Simulation summary

crystal	space group	case	method	result
orthorhombic Y3Co	Pnma	without spin polarization	r2SCAN	average volume per atom 26.0 A^3/atom
LaCo9Si4	I4/mcm	-	r2SCAN	net spin moment 0.72 μB per atom
orthorhombic Rb7O3F	Cmcm	-	HSE06	calculated band gap E_g 2.34 eV
monoclinic AgZnGaTe3	Cm	-	r²SCAN+rVV10	calculated band gap E_g 0.48 eV